Computed values

Formula & Space group & Case & Functional & Remark & Result \\
\hline
Ca$_5$MgS$_6$(010) slab & C2/m & 17.7 Å film & LDA & - & VBM depth below vacuum 4.6 eV \\
Sc$_3$Ru$_2$Pt & P$\bar{3}$m1 & v$_\text{Pt}^{0}$ center, 36-atom cell, from the pure elements & LDA & doubtful: it includes the strain energy of another functional's geometry & defect formation enthalpy ΔH$_f$ 3.6 eV \\
Ni$_3$AuIn$_2$ & P$\bar{6}$m2 & Au$_\text{In}^{0}$ center (9-fold site), 36-atom cell, from the pure elements & HSE06 & doubtful: it includes the strain energy of another functional's geometry & defect formation enthalpy ΔH$_f$ 1.5 eV \\
BaFeRhAs$_2$ & I$\bar{4}$m2 & Rh$_\text{As}^{0}$ center, 25-atom cell & r²SCAN+rVV10 & - & near-E$_F$ spin polarization -4.76 %; largest single-site spin moment (m$_{max}$) 3.063 Bohr magnetons \\
Ta$_3$NbTi$_2$C$_6$ & P3m1 & v$_\text{Ta}^{0}$ center (site 1 of 3), 48-atom cell, from the pure elements & PBEsol & - & defect formation enthalpy ΔH$_f$ 4.8 eV \\
Ta$_3$WMo(010) slab & C2/m & 9.1 Å film & r2SCAN & - & mean density of states in a window of roughly ±0.2 eV centred on E$_F$ 0.753 states/eV per atom \\
PtVMoSe$_6$ & Cm & 2D slab, 1 layer & rVV10 & - & cleavage energy E$_{cl}$ 0.6 J/m^2 \\
Mg6IrBi2 & P31m, no. 157 & substitutional Ag impurity at the Ir site, 1 in 6 & PBEsol & doubtful & ΔE$_{sub}$ 0.4 eV \\
Pt8Sb & I4/mmm & (110) surface, 11.9 Å film & r²SCAN+SOC & doubtful: it includes the strain energy of another functional's geometry & surface energy γ 2.0 J/m^2 \\
BaNiSi & - & (001)-oriented film, about 8 Å thick (on the ordered crystal's own axes), with Ge for the outermost Si & PBEsol & - & workfunction 4.1 eV \\
Pd3PtZnCd & I4/mmm & - & PBEsol & - & volume per atom 15 A^3/atom \\
Mo$_3$S$_2$Se$_4$ & Cm & - & HISS & - & theoretical band gap 1.5 eV \\